Compound, Symmetry, System, Theory, Remark, Result
trigonal Hf2SSe2Te, #156, "chlorine substitutional on sulfur, dopant: Cl, 25%", r²SCAN+D3(BJ), doubtful, density of states within about 0.4 eV of the Fermi level 0.233 states/eV per atom
monoclinic Al2Ga2Sb3As, #6, -, PET-OMAD-S (machine-learned potential), -, volume 27.2 Å³/atom